DFT results

According to HSE06 ΔSCF on r²SCAN geometries, Ca on Ga's site next to interstitial Be in wurtzite GaN (P63mc) (charge +1, atom: Ca with 4 N at 2.22 to 2.29 Å, part of the defect) (remark: such values missed their lab check, which had only other elements) has a core-level Ca 2p binding-energy shift (relative to Ca on Ga's site at charge -1) of 1.12 eV.